| formula | system | method | remark | intensity-weighted ⟨ν̃_harm⟩ [cm^-1] | harmonic band position after H → D exchange [cm^-1] |
|---|---|---|---|---|---|
| hydroxylated α-cristobalite SiO2(101) (single silanols, 4.9 OH/nm²) | band of the umbrella of CH3 bonded to Si (3 modes per cell) at the reacting site before the step O-SiMe3* + Al2Me6 → O-Al2Me5* + SiMe4 (earlier: SiMe3(NMe2) binds at O-H and loses NMe2 as HNMe2), 1.6 nm² supercell | r2SCAN+rVV10 | such values missed their lab check in r2SCAN+rVV10 | 1272 | 1013 |